free pair of neutral cobalt and iodine atoms, lowest electronic state found / scalar-relativistic r2SCAN / excitation energy from the lowest to the next electron configuration found at 1.6 Å 0.08 eV / excitation energy from the lowest to the next electron configuration found at 1.8 Å 0.18 eV / excitation energy from the lowest to the next electron configuration found at 2 Å 0.24 eV / excitation energy from the lowest to the next electron configuration found at 2.2 Å 0.27 eV
an isolated pair of neutral V and Cr atoms, lowest electronic state found / scalar-relativistic r2SCAN / excitation energy from the lowest to the next electron configuration found at 0.2 Å 0.17 eV / excitation energy from the lowest to the next electron configuration found at 0.25 Å 0.20 eV / excitation energy from the lowest to the next electron configuration found at 0.3 Å 0.76 eV / excitation energy from the lowest to the next electron configuration found at 0.35 Å 0.02 eV / excitation energy from the lowest to the next electron configuration found at 0.4 Å 0.76 eV / excitation energy from the lowest to the next electron configuration found at 0.5 Å 0.72 eV
free pair of neutral phosphorus and cobalt atoms, lowest electronic state found / scalar-relativistic r2SCAN / excitation energy from the lowest to the next electron configuration found at 0.35 Å 0.09 eV / excitation energy from the lowest to the next electron configuration found at 0.5 Å 0.65 eV / excitation energy from the lowest to the next electron configuration found at 0.6 Å 0.65 eV / excitation energy from the lowest to the next electron configuration found at 0.7 Å 0.31 eV / excitation energy from the lowest to the next electron configuration found at 1 Å 0.61 eV / excitation energy from the lowest to the next electron configuration found at 1.1 Å 0.20 eV
an isolated pair of neutral V and I atoms, lowest electronic state found / scalar-relativistic r2SCAN / excitation energy from the lowest to the next electron configuration found at 0.35 Å 0.94 eV / excitation energy from the lowest to the next electron configuration found at 0.6 Å 0.39 eV / excitation energy from the lowest to the next electron configuration found at 0.7 Å 0.64 eV / excitation energy from the lowest to the next electron configuration found at 1 Å 0.66 eV / excitation energy from the lowest to the next electron configuration found at 1.1 Å 0.92 eV / excitation energy from the lowest to the next electron configuration found at 1.2 Å 0.44 eV